Computed values

Task: estimate the HISS + one-dimensional multiphonon theory with HSE06 coupling result for the V_{O}-Hᵢ complex in HfO₄Zr (space group Pc) (on the O site with 1 Hf + 2 Zr neighbours at a mean 2.11 Å, net spin 1 μB at charge -2 and 0 μB at charge -3) (remark: a lower electronic state was found; such values missed their lab check badly, and real capture can be far faster).
Answer: direct MPE electron capture cross section at room temperature (initial charge -2) 5.5e-20 cm²

Task: estimate the DD-r2SCAN + one-dimensional multiphonon theory with HSE06 coupling result for the Au_{Si}-Liᵢ complex in Si (net spin 1 μB at charge -1 and 0 μB at charge -2) (remark: the carrier changes its orbital on the way; such values missed their lab check badly, and real capture can be far faster).
Answer: direct MPE electron capture cross section at room temperature (initial charge -1) 1.1e-17 cm²

Q: What does HISS + one-dimensional multiphonon theory with HSE06 coupling give for a Niᵢ center in monoclinic HfO₂ (space group P2₁/c) (net spin 1 μB at charge +1 and 0 μB at charge 0) (remark: a lower electronic state was found; one vibration describes it poorly; other routes probably dominate; such values missed their lab check badly, and real capture can be far faster)?
A: The direct MPE electron capture cross section at room temperature (initial charge +1) is 3.3e-19 cm².

Task: estimate the DD-r2SCAN + one-dimensional multiphonon theory with HSE06 coupling result for the P_{Si}-Sn_{Si} complex in low quartz (O₂Si) (net spin 1 μB at charge 0 and 0 μB at charge -1, in a metastable form at charge 0) (remark: one vibration describes it poorly; such values missed their lab check badly, and real capture can be far faster).
Answer: direct MPE electron capture cross section at room temperature (initial charge 0) 9.5e-21 cm²

Q: What does HSE06 + one-dimensional multiphonon theory give for a Co_{Al} center in rhombohedral AlLaO₃ (space group R3̄c) (net spin 2 μB at charge 0 and 3 μB at charge -1, in a metastable form at charge 0) (remark: a lower electronic state was found; such values missed their lab check badly, and real capture can be far faster)?
A: The direct MPE electron capture cross section at room temperature (initial charge 0) is 3e-24 cm², the direct MPE electron capture cross section at 450 K (initial charge 0) is 3.4e-23 cm², the electron trapping coefficient at room temperature via direct multiphonon emission, trap charge state 0 prior to capture is 4.6e-17 cm³/s and the Ea of the electron capture cross section around 300 K, defect initially in charge state 0 is 0.13 eV.

Task: estimate the HSE06 + one-dimensional multiphonon theory result for the Ti_{Si}-Hᵢ complex in beta-N₄Si₃ (net spin 1 μB at charge 0 and 0 μB at charge -1, in a metastable form at charge -1) (remark: a lower electronic state was found; such values missed their lab check badly, and real capture can be far faster).
Answer: direct MPE electron capture cross section at room temperature (initial charge 0) 1.2e-14 cm², direct MPE electron capture cross section at 150 K (initial charge 0) 1.8e-14 cm², direct MPE electron capture cross section at 450 K (initial charge 0) 9.2e-15 cm², electron trapping coefficient at room temperature via direct multiphonon emission, trap charge state 0 prior to capture 1.7e-07 cm³/s and Ea of the electron capture cross section around 300 K, defect initially in charge state 0 -0.02 eV

Q: What does DD-r2SCAN + one-dimensional multiphonon theory with HSE06 coupling give for a Sb_{In} center in InP (net spin 1 μB at charge +1 and 0 μB at charge 0) (remark: such values missed their lab check badly, and real capture can be far faster)?
A: The direct MPE electron capture cross section at room temperature (initial charge +1) is 2.8e-13 cm².

Q: What does HISS + one-dimensional multiphonon theory with HSE06 coupling give for the As_{Ga}-V_{Ga} complex in AsGa (net spin 1 μB at charge 0 and 0 μB at charge -1) (remark: the carrier changes its orbital on the way; from an extrapolated curve; other routes probably dominate; such values missed their lab check badly, and real capture can be far faster)?
A: The direct MPE electron capture cross section at room temperature (initial charge 0) is 1.1e-23 cm².

Task: estimate the r2SCAN + one-dimensional multiphonon theory with HSE06 coupling result for Pt on Ti's site in rutile TiO2 (space group P42/mnm) (net spin 1 μB at charge -1 and 0 μB at charge -2) (remark: the spin is unsure; depends on the cell's size; such values missed their lab check badly, and real capture can be far faster).
Answer: direct MPE electron capture cross section at room temperature (initial charge -1) 5.5e-17 cm²

Task: estimate the HSE06 + one-dimensional multiphonon theory result for a Ruᵢ center in 4H-CSi (net spin 1 μB at charge -1 and 0 μB at charge -2) (remark: the carrier changes its orbital on the way; such values missed their lab check badly, and real capture can be far faster).
Answer: direct MPE electron capture cross section at room temperature (initial charge -1) 1e-16 cm², direct MPE electron capture cross section at 150 K (initial charge -1) 2.7e-17 cm², direct MPE electron capture cross section at 450 K (initial charge -1) 1.8e-16 cm², electron trapping coefficient at room temperature via direct multiphonon emission, trap charge state -1 prior to capture 2e-09 cm³/s and Ea of the electron capture cross section around 300 K, defect initially in charge state -1 0.04 eV

Q: What does r2SCAN + one-dimensional multiphonon theory with HSE06 coupling give for the Ge_{Ga}-V_{N} complex in GaN (net spin 0 μB at charge +2 and 1 μB at charge +1, in a metastable form at charge +1) (remark: the pair isn't bound at some charges; such values missed their lab check badly, and real capture can be far faster)?
A: The hole capture cross section by direct multiphonon emission at room temperature for the defect in charge state +1 is 4.4e-20 cm².

Task: estimate the HISS + one-dimensional multiphonon theory with HSE06 coupling result for a Hf_{Mg} center in MgO (net spin 1 μB at charge +1 and 2 μB at charge 0) (remark: the carrier changes its orbital on the way; from an extrapolated curve; other routes probably dominate; such values missed their lab check badly, and real capture can be far faster).
Answer: direct MPE electron capture cross section at room temperature (initial charge +1) 1.8e-18 cm²

Task: estimate the HISS + one-dimensional multiphonon theory with HSE06 coupling result for a Zn_{Ge} center in argutite (GeO₂) (net spin 3 μB at charge +1 and 2 μB at charge 0) (remark: other routes probably dominate; such values missed their lab check badly, and real capture can be far faster).
Answer: hole capture cross section by direct multiphonon emission at room temperature for the defect in charge state 0 7.2e-22 cm²

Task: estimate the DD-r2SCAN + one-dimensional multiphonon theory with HSE06 coupling result for Pd on Ga's site in β-Ga2O3 (space group C2/m) (on the Ga site with 6 O neighbours at a mean 2.00 Å, net spin 1 μB at charge 0 and 2 μB at charge -1) (remark: such values missed their lab check badly, and real capture can be far faster).
Answer: direct MPE electron capture cross section at room temperature (initial charge 0) 2.2e-16 cm²

Task: estimate the DD-r2SCAN + one-dimensional multiphonon theory with HSE06 coupling result for a Cd_{Ti} center in tetragonal O₃SrTi (space group I4/mcm) (net spin 1 μB at charge -1 and 0 μB at charge -2) (remark: one charge is never the lowest (negative U); depends on the cell's size; may include a distortion of the host itself; such values missed their lab check badly, and real capture can be far faster).
Answer: direct MPE electron capture cross section at room temperature (initial charge -1) 2.5e-21 cm²

Q: What does HISS + one-dimensional multiphonon theory with HSE06 coupling give for the N_{O}-Hᵢ complex in bixbyite In₂O₃ (space group Ia3̄) (net spin 1 μB at charge +3 and 0 μB at charge +2, in a metastable form at charge +2) (remark: it has rearranged away from the named sites; one charge is never the lowest (negative U); the pair isn't bound at some charges; the carrier changes its orbital on the way; other routes probably dominate; such values missed their lab check badly, and real capture can be far faster)?
A: The direct MPE electron capture cross section at room temperature (initial charge +3) is 1.1e-14 cm².